Simulation summary

r²SCAN predicts that the hafnium vanadium antimonide HfVSb (space group #139) has a reflectivity (450 nm) of 47 %, a reflectivity (550 nm) of 49 %, a reflectivity (633 nm) of 49 % and a reflectivity (650 nm) of 49 %.
r²SCAN predicts that Y2Mg3Cu intermetallic (space group #166) has a reflectivity (450 nm) of 44 %, a reflectivity (550 nm) of 53 %, a reflectivity (633 nm) of 66 % and a reflectivity (650 nm) of 67 %.
r²SCAN predicts that Ca7Ga3N2 (space group Cmmm) has a reflectivity (450 nm) of 36 %, a reflectivity (550 nm) of 37 %, a reflectivity (633 nm) of 37 % and a reflectivity (650 nm) of 39 %.
r²SCAN predicts that Ca4PdPt intermetallic (space group #123) has a reflectivity (450 nm) of 44 %, a reflectivity (550 nm) of 73 %, a reflectivity (633 nm) of 68 % and a reflectivity (650 nm) of 67 %.
r²SCAN predicts that Ta5W4Rh intermetallic (space group #123) has a reflectivity (450 nm) of 50 %, a reflectivity (550 nm) of 55 %, a reflectivity (633 nm) of 60 % and a reflectivity (650 nm) of 61 %.
r²SCAN gives the nickel zirconium sulfide NiZrS2 (space group #62) a reflectivity (450 nm) of 37 %, a reflectivity (550 nm) of 37 %, a reflectivity (633 nm) of 42 % and a reflectivity (650 nm) of 42 %.
r²SCAN gives ordered YPt2In0.5Ga1.5 (space group #115) a reflectivity (450 nm) of 39 %, a reflectivity (550 nm) of 52 %, a reflectivity (633 nm) of 56 % and a reflectivity (650 nm) of 60 %.
r²SCAN gives SrPt2Au10 intermetallic (space group #69) a reflectivity (450 nm) of 50 %, a reflectivity (550 nm) of 56 %, a reflectivity (633 nm) of 59 % and a reflectivity (650 nm) of 60 %.
r²SCAN predicts that Fe3InSn5 intermetallic (space group #191) has a reflectivity (450 nm) of 65 %, a reflectivity (550 nm) of 65 %, a reflectivity (633 nm) of 62 % and a reflectivity (650 nm) of 63 %.
r²SCAN predicts that the rubidium copper selenide Rb3Cu8Se6 (space group #12) has a reflectivity (450 nm) of 23 %, a reflectivity (550 nm) of 25 %, a reflectivity (633 nm) of 24 % and a reflectivity (650 nm) of 24 %.
r²SCAN gives YAg2Zn10 intermetallic (space group #69) a reflectivity (450 nm) of 63 %, a reflectivity (550 nm) of 62 %, a reflectivity (633 nm) of 63 % and a reflectivity (650 nm) of 65 %.
r²SCAN predicts that Sc3Zn5 intermetallic (space group #139) has a reflectivity (450 nm) of 51 %, a reflectivity (550 nm) of 49 %, a reflectivity (633 nm) of 49 % and a reflectivity (650 nm) of 49 %.
r²SCAN predicts that La2RhCuAu (space group P21/m) has a reflectivity (450 nm) of 50 %, a reflectivity (550 nm) of 52 %, a reflectivity (633 nm) of 53 % and a reflectivity (650 nm) of 53 %.
r²SCAN predicts that CaScAl (space group P63/mmc) has a reflectivity (450 nm) of 39 %, a reflectivity (550 nm) of 57 %, a reflectivity (633 nm) of 57 % and a reflectivity (650 nm) of 58 %.
r²SCAN gives Y2Co2In intermetallic (space group #71) a reflectivity (450 nm) of 54 %, a reflectivity (550 nm) of 52 %, a reflectivity (633 nm) of 54 % and a reflectivity (650 nm) of 55 %.
r²SCAN gives CaRhGa intermetallic (space group #62) a reflectivity (450 nm) of 49 %, a reflectivity (550 nm) of 55 %, a reflectivity (633 nm) of 58 % and a reflectivity (650 nm) of 57 %.
r²SCAN gives Mg2Ag2Zn (space group C2/m) a reflectivity (450 nm) of 76 %, a reflectivity (550 nm) of 68 %, a reflectivity (633 nm) of 66 % and a reflectivity (650 nm) of 66 %.
r²SCAN gives LuAuAl intermetallic (space group #189) a reflectivity (450 nm) of 47 %, a reflectivity (550 nm) of 55 %, a reflectivity (633 nm) of 56 % and a reflectivity (650 nm) of 57 %.
r²SCAN gives Zr2Ni2Ga intermetallic (space group #71) a reflectivity (450 nm) of 50 %, a reflectivity (550 nm) of 49 %, a reflectivity (633 nm) of 57 % and a reflectivity (650 nm) of 59 %.
r2SCAN+rVV10 predicts that AuBi2As (space group R3m) has a reflectivity (450 nm) of 78 %, a reflectivity (550 nm) of 76 %, a reflectivity (633 nm) of 78 % and a reflectivity (650 nm) of 78 %.
r²SCAN gives the yttrium zinc sulfide Y4ZnS3 (space group #139) a reflectivity (450 nm) of 34 %, a reflectivity (550 nm) of 38 %, a reflectivity (633 nm) of 46 % and a reflectivity (650 nm) of 46 %.
r²SCAN predicts that In9Ga2Sn intermetallic (space group #123) has a reflectivity (450 nm) of 89 %, a reflectivity (550 nm) of 89 %, a reflectivity (633 nm) of 89 % and a reflectivity (650 nm) of 89 %.
r²SCAN predicts that the lanthanum scandium sulfide LaScS2 (space group #166) has a reflectivity (450 nm) of 13 %, a reflectivity (550 nm) of 42 %, a reflectivity (633 nm) of 69 % and a reflectivity (650 nm) of 73 %.
r2SCAN+rVV10 gives NiPo2 (space group #164) a reflectivity (450 nm) of 55 %, a reflectivity (550 nm) of 69 %, a reflectivity (633 nm) of 72 % and a reflectivity (650 nm) of 72 %.